First-principles data

With HSE, we obtain for Rb3KH4Po4 (Imm2, #44) (remark: doubtful) a calculated band gap of 0.42 eV.
Calculations on CaLuZn (#107) with r²SCAN yield a calculated band gap of 0.00 eV.
With HSE, we obtain for MgCu$_{2}$Se$_{2}$ (#164) a calculated band gap of 1.51 eV.
Calculations on Ba$_{2}$CoGe (#8) with HSEsol yield a calculated band gap of 0.00 eV.